DFT results

Task: estimate the r2SCANh result for InBe8Mg7S16 (space group P1).
Answer: formation energy per atom -1.31 eV atom⁻¹

Task: estimate the r2SCAN+U result for CaMnGeO5 (space group C2/c).
Answer: formation energy per atom -2.34 eV atom⁻¹